DFT results

CuZnCoF6 [C2/c] | r2SCAN+U | C44 42.6 GPa | C55 38.2 GPa | C66 36.2 GPa | C15 1.9 GPa | C25 8.3 GPa | C35 7.8 GPa
trigonal Br8Mn2RbTl [No. 147] | r2SCAN+U+rVV10 | distance to the convex hull 73 meV/atom | density 4.51 g/cm3 | formation energy with SOC -1.090 eV atom⁻¹
tetragonal MgRh2Sc2 [No. 127] | DFT (r2SCAN) | average partial charge on scandium by Bader partitioning 1.53 e | average partial charge on magnesium by Bader partitioning 1.36 e | average partial charge on rhodium by Bader partitioning -2.21 e
tetragonal Ca2Ge3Pd4Zn [No. 115] | DFT (r2SCAN) | imaginary part of the interband dielectric function at 0.5 eV 70 | imaginary part of the interband dielectric function at 0.75 eV 46 | imaginary part of the interband dielectric function at 1 eV 31 | imaginary part of the interband dielectric function at 1.25 eV 21 | imaginary part of the interband dielectric function at 1.5 eV 19 | imaginary part of the interband dielectric function at 2 eV 10